DFT results

A bismuth substitutional on hafnium (Bi_Hf) (site 2 of 2) in orthorhombic SnHfO4 in Pmmm (1 in 4) was studied in MACE-MPA-0 (machine-learned potential), where its substitutional energy equals 8.07 eV. Within PBEsol, a copper substitutional on mercury (Cu_Hg) in trigonal HgPo in P3121 (1 in 12) is found to have a substitutional energy of 0.56 eV. A chlorine substitutional on bromine (Cl_Br) (2-fold site) in monoclinic PbAg2Br4 in C2/m (1 in 16) was studied in SevenNet-0 (machine-learned potential) (remark: doubtful: it relaxed to a cell whose proportions differ from the given one's by over 8%), where its substitutional energy equals -0.19 eV. A selenium substitutional on sulfur (Se_S) (site 2 of 2) in tetragonal Sc4CS3 in I4/mmm (1 in 12) was studied in PBEsol, where its substitutional energy equals 0.98 eV. Within PET-OMat-S (machine-learned potential), a chlorine substitutional on selenium (Cl_Se) in hexagonal Zr2Se in P63/mmc (1 in 8) is found to have a substitutional energy of 0.58 eV. A lithium substitutional on mercury (Li_Hg) in trigonal HgCdTe2 in P3121 (1 in 9) was studied in PET-OMat-S+D3(BJ) (machine-learned potential), where its substitutional energy equals -0.94 eV. Within r²SCAN+D3(BJ)-ATM, a zirconium substitutional on vanadium (Zr_V) in tetragonal Mo6VTi in P4/mmm (1 in 4) is found to have a substitutional energy of 0.73 eV. Within PBEsol, a phosphorus substitutional on arsenic (P_As) (site 4 of 4) in monoclinic GaIn3As4 in Pm (1 in 16) is found to have a substitutional energy of -0.04 eV.